Computed values

[PBEsol] KSrRhNbO6 (Fddd, No. 70): shear modulus = 98 GPa, Young's modulus = 249 GPa
[vdW-DF3-opt2] LiSr2BiTe (P4/nmm, No. 129): net magnetic moment = 0.0 μB/atom
[r2SCAN+U] LiCrTc2O6(01-12) slab (R3, No. 146): surface energy = 1.4 J/m2
[r2SCAN+rVV10] La2FeRhTe6 (Cmcm, No. 63): density = 6.98 g/cm³, energy above competing phases = 117 meV/atom, cohesive energy = 4.43 eV/atom, states at Fermi level = 0.29 per eV per atom
[r2SCAN+rVV10] Cd3In4Se9 (C2), (20-1) surface: surface energy = 0.5 J/m2
[r²SCAN] MnCr2VTe6 (R-3, No. 148): self-consistent anisotropy field in r2SCAN = 16.3 T, self-consistent magnetic hardness κ in r2SCAN = 3.84, self-consistent bound on the energy product in r2SCAN = 61 kJ/m³, magnetisation μ0M in r2SCAN = 0.55 T
[r²SCAN] WMn4Fe (Cmmm, No. 65): largest atomic moment = 3.49 μB, magnetisation = 0.37 T, size of the spin polarisation at Fermi level = 32 %, lead of parallel spins over the best other order = -166 meV per magnetic atom
[r2SCAN+rVV10] Ru3AlSb4 (R-3m, No. 166): density = 8.82 g/cm³, energy above competing phases = 263 meV/atom, cohesive energy = 4.51 eV/atom, states at Fermi level = 0.41 per eV per atom